DFT results

1. TiWV2C4 [C2/m, no. 12]: HSE06 near-Fermi-level density of states (DOS, window half-width ≈ 0.2 eV) 0.314 states/eV per atom